DFT results

[r2SCAN] TaV3Pt12 in Fmm2: average distance between Ta and its 12 nearest neighbours = 2.773 Å
[PBEsol+DMFT] sodium silver manganese telluride (NaAgMnTe₂) in P3m1, S replacing Te (next to 1 Ag and 3 Mn), 1 out of 12 (remark: not the ground state): largest paramagnetic-state d-shell local moment at long times = 4.826 μ_B, largest unscreened (instantaneous) d-shell local moment = 4.844 μ_B